We ran r2SCAN meta-GGA on PtGeS [Pca21] and found that its mass density is 9.70 g cm⁻³, its E_hull (compound itself excluded from the hull) is -213 meV per atom and its cohesive energy per atom is 4.85 eV atom⁻¹. When MnRh2O4 [No. 227] is calculated with r2SCAN+U, the mass density is 6.70 g cm⁻³ and the E_hull (compound itself excluded from the hull) is -15 meV per atom. We ran r2SCAN meta-GGA on AcGaO3 [No. 221] and found that its mass density is 9.33 g cm⁻³, its E_hull (compound itself excluded from the hull) is -43 meV per atom and its cohesive energy per atom is 5.94 eV atom⁻¹. We ran r2SCAN meta-GGA on CaGdAl4 [No. 216] and found that its mass density is 4.08 g cm⁻³, its E_hull (compound itself excluded from the hull) is 17 meV per atom, its cohesive energy per atom is 3.87 eV atom⁻¹ and its total DOS at the Fermi energy is 0.44 per eV per atom.